Computed values

- hexagonal NbNi<sub>7</sub> (space group P-6m2, no. 187): DFT-HSE06 formation energy from the elements 0.06 eV atom⁻¹
- alpha-Mn<sub>2</sub>O<sub>3</sub> (space group Ia-3, no. 206): AM05 (remark: doubtful: it includes the strain energy of another functional's geometry) formation energy from the elements -1.60 eV atom⁻¹ [lab value: formation enthalpy = -959 kJ/mol (cubic)]
- rhombohedral RuGaF<sub>6</sub> (space group R-3, no. 148): DFT (LDA) (remark: doubtful: it includes the strain energy of another functional's geometry) formation energy from the elements -2.22 eV atom⁻¹
- monoclinic Ta<sub>2</sub>Co<sub>2</sub>SiGe (space group Pm, no. 6): DFT-HSE06 formation energy from the elements 0.08 eV atom⁻¹
- monoclinic La<sub>2</sub>NiPtO<sub>6</sub> (space group P2<sub>1</sub>/c, no. 14), spins ferromagnetic: BEEF-vdW (remark: doubtful: it includes the strain energy of another functional's geometry) formation energy from the elements -2.14 eV atom⁻¹
- monoclinic La<sub>4</sub>Cd<sub>4</sub>SiGe<sub>3</sub> (space group C2, no. 5): SG4 formation energy from the elements -0.57 eV atom⁻¹
- Cd3Hg4SSe6 (space group Cm): MS0 (remark: doubtful: it includes the strain energy of another functional's geometry) formation energy from the elements -0.39 eV atom⁻¹
- NbNi5Mo6 (space group Immm): r²SCAN+rVV10 (remark: doubtful: it includes the strain energy of another functional's geometry) formation energy from the elements 0.23 eV atom⁻¹
- trigonal CaInVF<sub>6</sub> (space group P312, no. 149): DFT-r2SCAN formation energy from the elements -3.22 eV atom⁻¹
- Ga5PAs3Sb (space group Imm2): optB86b-vdW (remark: doubtful: it includes the strain energy of another functional's geometry) formation energy from the elements -0.26 eV atom⁻¹
- orthorhombic SnSSe (space group Pmn2<sub>1</sub>, no. 31): DFT-r2SCAN (remark: doubtful: it includes the strain energy of another functional's geometry) formation energy from the elements -0.47 eV atom⁻¹
- monoclinic ZnSiPAs (space group Cc, no. 9): PBEsol+D3(BJ) formation energy from the elements -0.20 eV atom⁻¹
- tetragonal YSc<sub>2</sub>InC (space group P4/mmm, no. 123): RPA@r²SCAN formation energy from the elements -0.71 eV atom⁻¹
- tetragonal Pd<sub>7</sub>GeSi<sub>6</sub> (space group P4/mmm, no. 123): DFT-PBEsol formation energy from the elements -0.37 eV atom⁻¹
- tetragonal AgScTe<sub>2</sub> (space group I-42d, no. 122): TM formation energy from the elements -0.55 eV atom⁻¹
- Ca2Pt (space group Fm-3m): DFT-HSE06 (remark: doubtful: it includes the strain energy of another functional's geometry) formation energy from the elements -0.75 eV atom⁻¹
- rhombohedral TaPd<sub>2</sub>Au (space group R-3m, no. 166): PET-MAD-S 1.6 (machine-learned potential) formation energy from the elements -0.17 eV atom⁻¹
- SrAl2HfO6 (space group R32): SevenNet-l3i5 (machine-learned potential) formation energy from the elements -3.00 eV atom⁻¹
- tetragonal MgTaRh<sub>2</sub> (space group P4/mmm, no. 123): DFT-PBEsol formation energy from the elements -0.53 eV atom⁻¹
- Pd9AgBi2 (space group P4/mmm): r²SCAN-L (remark: doubtful: it includes the strain energy of another functional's geometry) formation energy from the elements -0.17 eV atom⁻¹
- trigonal ZrSn<sub>2</sub>SSe<sub>5</sub> (space group P3m1, no. 156): SCAN (remark: doubtful: it includes the strain energy of another functional's geometry) formation energy from the elements -0.79 eV atom⁻¹
- orthorhombic PbGa<sub>2</sub>Se<sub>2</sub>Te<sub>2</sub> (space group Cccm, no. 66): DFT-r2SCAN formation energy from the elements -0.55 eV atom⁻¹
- YSc2In2N5 (space group I4/mmm): PET-OMat-S (machine-learned potential) formation energy from the elements -0.99 eV atom⁻¹
- monoclinic GePtS<sub>3</sub>Se (space group Pm, no. 6): rev-vdW-DF2 formation energy from the elements -0.43 eV atom⁻¹
- PbHgS2 (space group P3m1): DFT (LDA) (remark: doubtful: it includes the strain energy of another functional's geometry) formation energy from the elements -0.39 eV atom⁻¹
- TiNiAgAl (space group F-43m): r²SCAN-L formation energy from the elements -0.15 eV atom⁻¹
- monoclinic In<sub>2</sub>PAs (space group Pm, no. 6): DFT-r2SCAN formation energy from the elements -0.38 eV atom⁻¹
- rhombohedral CaAu<sub>4</sub>P<sub>2</sub> (space group R-3m, no. 166): vdW-DF3-opt2 formation energy from the elements -0.26 eV atom⁻¹
- orthorhombic MgZnSeTe (space group Pmm2, no. 25): LAK formation energy from the elements -0.94 eV atom⁻¹
- hexagonal VNi<sub>7</sub> (space group P-6m2, no. 187): rVV10 (remark: doubtful: it includes the strain energy of another functional's geometry) formation energy from the elements -0.07 eV atom⁻¹
- trigonal InGaAlAs<sub>3</sub> (space group P3m1, no. 156): DFT-PBEsol formation energy from the elements -0.29 eV atom⁻¹
- orthorhombic Hf<sub>2</sub>V<sub>2</sub>CN<sub>3</sub> (space group Cmmm, no. 65): DFT (LDA) (remark: doubtful: it includes the strain energy of another functional's geometry) formation energy from the elements -1.69 eV atom⁻¹